Simulation summary

formula	case	method	remark	result
hydroxyl-terminated alpha-Al2O3(0001) with 5.1 terminal and 5.1 bridging OH groups per square nanometer	surface O atom (bonded to 3 Al; 2.3 Å below the adsorbate-free surface's top heavy atom) beside the adsorbed product of the step O-H* + ZrCp(NMe2)3 → O-Zr(C5H5)(NMe2)2* + HNMe2, adsorbed at an areal density of 0.73/nm²	PBEsol ΔSCF on r2SCAN+rVV10 geometries	its lab check passed, but had no case like this; the product may have lower forms	O 1s BE (vs. E_vac of the adsorbate-free surface, one-point calibration to experiment) 536.15 eV; O 1s CLS relative to the substrate component -0.36 eV
Si3Ge (space group P-4m2) in which Zn replaces 2.08% of the Si atoms (7.5×10²⁰ cm⁻³)	ordered alloy, charge-neutral dopants repeated periodically, Si_2Ge_2-coordinated site, cell at the pristine-host r2SCAN lattice, site symmetry mm2 (C2v), spin-orbit omitted	DFT (r2SCAN)	not checked against measurements; another form is close in energy, and other methods may prefer it; one dopant per cell can't show mixed charge states	number of free holes per dopant atom 2
gaseous GeH2(OMe2)	name: (dimethyl ether)dihydridogermanium	binary-encounter-Bethe (BEB) theory on Hartree-Fock orbitals with an ωB97M-V threshold	this method missed its lab check	maximum total EI cross section 11.8 Å²
monoclinic arsenic(III) selenide	Ni in an interstitial position	r2SCAN+rVV10 with HSE06 band edges	a lower state may be missing; a charge may not be stable; a further charge may be stable	lowest stable charge state -2 e
amorphous In-Ga-O with In:Ga = 2:1	O atom (bonded to 2 In and 1 Ga; 3.25 Å from the defect) at an O vacancy holding two H (charge +2; as one H on metal and a hydroxyl; the missing O was bonded to 1 In and 2 Ga; nearest metals Ga at 1.8 Å, Ga at 2.0 Å, In at 2.6 Å, In at 3.3 Å and In at 3.3 Å)	LAK on r2SCAN geometries	such values missed their lab check; a learned potential made the glass; includes a lasting rearrangement of the glass	¹⁷O quadrupole coupling C_Q (eQV_zz/h) 4.67 MHz
a Ga vacancy near the interface of SiO2 on the polar faces of GaN	3.9 Å into the GaN from interface 2, the N face, (000-1), of GaN against SiO2, at a site bonded to 4 N	TASK	one site in one model; shallow levels aren't counted; the defect moves or rebonds away from this site	stable charge state at the VBM of GaN 3 e; lowest-energy charge state with the Fermi level at the GaN CBM -3 e
amorphous hydrogenated silicon with 10 at.% hydrogen content (simulated as H12Si108)	reaction Si-H + HBr → Si-Br + H2 of one molecule with one Si-H bond, at one 1.5 Å bond picked as typical, with the attacked Si bonded to H at 1.50, Si at 2.38, Si at 2.39 and Si at 2.41 Å, and the leaving H to 1 Si, with the molecule beside it, before it reacts	r2SCAN+rVV10	a learned potential made the glass	net atomic charge on the attacked Si (Bader) 0.38 e; q_Bader(leaving H) -0.59 e; partial charge (Bader) on the molecule's Br -0.31 e; Bader effective charge of the H atom that undergoes transfer 0.21 e
pristine Rh(111)	band of the symmetric Rh-N stretch of N bonded to two C and two Rh (mixed with the motion of the slab's own bonds; one mode per cell) at the reacting site after the step SiMe3(NMe2) → SiMe3* + NMe2*, cell area 1.0 nm²	rev-vdW-DF2	the product may have lower forms	bond length averaged over the stretching bonds 2.099 angstrom
amorphous In-Zn-O with In:Zn = 5:1	O atom (of a hydroxyl; neighbours In at 2.14 Å (which has 4 O), In at 2.20 Å (5 O), In at 2.58 Å (6 O); H at 1.002 Å; 1.0 Å from the defect) at an O vacancy holding two H (charge +2; as one H on metal and a hydroxyl; the missing O was bonded to 3 In; nearest metals In at 1.9 Å, In at 2.2 Å, In at 2.7 Å, In at 3.1 Å and In at 3.3 Å)	r2SCAN ΔSCF	a learned potential made the glass; without the cell's charged background, about 0.2 eV higher per unit of positive charge	O 1s chemical shift in binding energy, referenced to the average of all O sites in the defect-free film 1.33 eV
RuCl4* + Al* → RuCl3* + AlCl* on Al-terminated RuAl(100) with an Al precoverage of 14.9 per nm²	surface cell area 1.07 nm²	r2SCAN+rVV10//rev-vdW-DF2	the same calculation in rev-vdW-DF2 missed its lab check on clean surfaces' barriers; the layer is metastable; the clean surface's value is doubtful; the barrier may be too low, as DFT didn't follow the whole path; only an estimate, as no saddle converged; further bonds break past the saddle	transition-state destabilization relative to the clean surface, both energies referenced to the gas (positive = less stable) 0.06 eV
4H-carborundum	pair made of a C interstitial and H in an interstitial position, total magnetization (μB): 0 for q = +1, 1 for q = 0	hybrid DFT (HSE06)	-	(1+/0) CTL above the VBM 1.36 eV; donor ionization energy (1+/0) 1.78 eV
gas-phase ligand exchange PtH(MeCp)(CH3)2 + AlH3 → PtH2(MeCp)(CH3) + AlH2(CH3)	-	transition-state theory with Eckart tunneling on r2SCAN-D4//ωB97X-D3(BJ)	not checked against measurements	log10 k at 100 °C (high-pressure limit, k in cm³ molecule⁻¹ s⁻¹) -16.9; log10 k at 200 °C (high-pressure limit, k in cm³ molecule⁻¹ s⁻¹) -16.3; log10 k at 300 °C (high-pressure limit, k in cm³ molecule⁻¹ s⁻¹) -15.9; log10 k at 400 °C (high-pressure limit, k in cm³ molecule⁻¹ s⁻¹) -15.6
amorphous In-Ga-Zn oxide (In:Ga:Zn = 2:1:1)	O atom (of those within 4 Å) whose 1s level changes most at an O vacancy (charge 0)	LAK with a full core hole on r2SCAN geometries	such values missed their lab check; a learned potential made the glass; some sites may ionize in a larger cell; some sites include a lasting rearrangement of the glass	site-averaged O K-edge XANES onset energy (3 sites with 3 In nearest neighbors, 0.25 Mb cross-section criterion, 1 eV broadening, energy scale aligned with the measured ZnO peak) 531.01 eV; O K-edge XANES onset at 0.25 Mb (mean of the 3 sites with 3 In and 1 Zn nearest neighbours, broadened by 1 eV, energy scale aligned to the measured ZnO peak) 531.32 eV; site-averaged O K-edge XANES onset energy (3 sites with 4 In nearest neighbors, 0.25 Mb cross-section criterion, 1 eV broadening, energy scale aligned with the measured ZnO peak) 531.24 eV; ⟨E_onset⟩ of the O K edge (mean of 3 sites coordinated to 1 In + 1 Ga + 2 Zn, σ_abs = 0.25 Mb, broadening 1 eV, aligned to exp. ZnO peak) 531.76 eV; O K-edge NEXAFS centroid position (528 to 548 eV, broadened by 1 eV, energy axis calibrated on the experimental ZnO peak, mean of 33 absorbing sites) 538.42 eV
In_Hf near the a-HfO2/a-InGaZn4O7 interface	1.1 Å deep into the amorphous HfO2 from interface 2, 6-fold coordinated by O, Fermi level at a-InGaZn4O7 VBM, tetragonal In and hcp Hf as references	DFT (r2SCAN)	one site in one model; not converged with the cell's size; not checked against measurements	ΔHf (q = -1) 7.85 eV
Mo((CH3)3CN)2(N(CH3)2)2* → Mo((CH3)3CN)(N(CH3)2)2* + (CH3)3CN* step on Mo(321) with a preadsorbed CO layer of 5.4 nm⁻²	surface cell area 1.67 nm²	rev-vdW-DF2	this method missed its lab check on clean surfaces' barriers; the barrier may be far too high, as the path may not begin at the reactant's lowest pose; the layer rearranges into a higher form than its reference, and a lower one may exist	forward barrier Ea,fwd, referenced to the adsorbed reactant 0.57 eV; energy of the activated complex relative to the reactant in the gas phase -2.72 eV
Mo(110)/w-Al0.67Sc0.33N(0001)/Mo(110) capacitor in short circuit	8 cation planes thick, ordered alloy with zigzag chains of the rarer cation, bcc Mo strained to fit the film, abrupt single-domain model, with Ru in place of the metal of the electrode's first plane at its top interface, at the bottom electrode	TASK on r2SCAN+rVV10 geometries	the same calculation in r2SCAN+rVV10 missed its lab check; an electrode reconstructed; includes any change in the interface's bonding	electron barrier change ΔΦn upon polarization switching (away from the electrode minus toward it) -0.34 eV